First-principles data

Crystal & Space group & Case & Functional & Remark & Result \\
\hline
non-crystalline In–Ga–Zn oxide with [In]:[Ga]:[Zn] = 4:1:1 & - & O atom (bonded to 2 In and 1 Ga at 1.94 to 2.13 Å), defect-free, quenched sample 5 & r2SCAN meta-GGA & such values missed their lab check; a learned potential made the glass & ¹⁷O C_Q 5.85 MHz; quadrupolar asymmetry parameter ηQ 0.42 \\
tetragonal germanium(IV) oxide & - & Al incorporated on the Ge sublattice neighboring Al incorporated on the Ge sublattice, charge -1, spin 1/2, about Cs symmetry, nucleus: O with 1 Ge at 1.97 Å and 2 Al at 1.97 to 2.01 Å, with the most spin & PBEsol on HSE06 geometries & - & ¹⁷O isotropic hyperfine coupling constant -17.2 MHz; uniaxial hyperfine constant b of the oxygen-17 nucleus (A∥ = a + 2b) -60.9 MHz; eQV_zz/h at the ¹⁷O nucleus -2.73 MHz; net unpaired spin inside the atomic Voronoi polyhedron 0.409 electrons \\
hydroxylated α-cristobalite SiO2(101) (single silanols, 4.9 OH/nm²) & - & reaction Si-O-H* + AlMe3 → Si-O-AlMe2* + CH4 (next cycle's ligand exchange; following O-H* + SiCl4 → O-SiCl3* + HCl and then O-SiCl3* + H2O → O-SiCl2(OH)* + HCl and then O-SiCl2(OH)* + H2O → O-SiCl(OH)2* + HCl and then O-SiCl(OH)2* + H2O → O-Si(OH)3* + HCl; the grafted Si is bonded to one O of the surface), 1.63 nm² cell & HSE06-D3(BJ)//r²SCAN+rVV10 with a ωB97M-V cluster correction & r2SCAN+rVV10 missed its lab check on barriers & intrinsic activation energy (adsorbed state to transition state) 0.63 eV; ETS relative to the separated reactants -0.55 eV; reverse activation barrier Ea,r with respect to the adsorbed products 1.73 eV \\
hafnon (hafnium(IV) silicate) & - & La incorporated on the Hf sublattice neighboring an O vacancy, charge +2, spin 1/2, about C1 symmetry, nucleus: O with 1 Si at 1.60 Å, 1 Hf at 2.13 Å and 1 La at 2.43 Å, 2.41 Å from the atom with the most spin & DD-PBE0 on HSE06 geometries & the defect's images may have set the spin's place & ¹⁷O isotropic hyperfine coupling constant -5.66 MHz; uniaxial hyperfine constant b of the oxygen-17 nucleus (A∥ = a + 2b) -15.9 MHz; eQV_zz/h at the ¹⁷O nucleus 3.57 MHz; net unpaired spin inside the atomic Voronoi polyhedron 0.087 electrons \\
Cu(100) clean surface & - & reaction N2H4 → NHNH2* + H* (dissociative adsorption), 1.01 nm² cell & transition-state theory on rev-vdW-DF2//r²SCAN+rVV10 & r2SCAN+rVV10 missed its lab check on barriers & common logarithm of the barrier-crossing frequency per free site, in s⁻¹, from the gas at 1 Torr and 200 °C 1.7; common logarithm of the barrier-crossing frequency per free site, in s⁻¹, from the gas at 1 Torr and 300 °C 1.6; common logarithm of the barrier-crossing frequency per free site, in s⁻¹, from the gas at 1 Torr and 400 °C 1.6; log10 k (s⁻¹) for barrier crossing from the adsorbed state, 100 °C 1.2; log10 k (s⁻¹) for barrier crossing from the adsorbed state, 200 °C 3.7; log10 k (s⁻¹) for barrier crossing from the adsorbed state, 300 °C 5.3 \\
β-Si3N4(0001) covered with NH2 (6.0 nm⁻²) and NH (6.0 nm⁻²) & - & band of the scissor of NH2 bonded to Ru and Si (one mode per cell) at the reacting site after the step Ru(dmbd)(CO)3 → Ru(dmbd)(CO)2* + CO (dmbd = 2,3-dimethylbutadiene), 1.5 nm² cell & DFT (PBEsol) & such values missed their lab check in r2SCAN+rVV10; the product may have lower forms & harmonic vibrational wavenumber ν̃ 1523 1/cm \\
4H-carborundum & #186 & Si vacancy neighboring an interstitial H atom, on the quasi-cubic site of Si, net spin 1 μB at charge -2 and 0 μB at charge -3 & HISS & - & ΔQ (-2/-3) 0.80 amu^½ Å; maximum atomic displacement between charge states -2 and -3 0.08 angstrom \\
wurtzite AlN & P63mc & Zr on Al's site next to Zr on Al's site, in its lowest form at each charge & HSE06 hybrid DFT & the spin is unsure; not checked against measurements & P_min (q = 0), lowest principal value of the elastic dipole tensor Pij (P > 0 for expansion) 11.0 eV; intermediate principal elastic dipole component, charge 0 (sign convention: positive = expansive) 30.9 eV; largest eigenvalue of the defect force-dipole tensor at charge 0 (positive when the defect expands the lattice) 31.3 eV \\